Computed values

formula	case	theory	remark	isotropic N-14 hyperfine coupling of the atom with the most spin (charge state +3) [MHz]
vacant O site with 2 of the surrounding O atoms replaced by 2 N near the SiO2/InGaZnO4 interface (both amorphous, model 2)	6.6 Å into the amorphous InGaZnO4 from interface 1	HSE06	one site in one model; the defect moves or rebonds away from this site; this method missed its lab check	28.4